Computed values

With DFT-HSE06, we obtain for a near-interface In vacancy at Al2O3 on In-terminated InP(001) (3.5 Å into the InP from interface 1, the upper cation-terminated (001) face of InP against Al2O3, at a site bonded to 4 P) (remark: one site in one model; one charge is only metastable; includes a wider rearrangement of the stack; this method missed its lab check; includes rebonding) a defect transition level above the valence band of InP for charge -2 → -1, without lattice relaxation after the transition of 0.35 eV, an E_relax after vertical transition (-2 → -1) of 1.45 eV and a 1D configuration coordinate offset ΔQ, charge states -1/-2 of 23.0 amu^½ Å.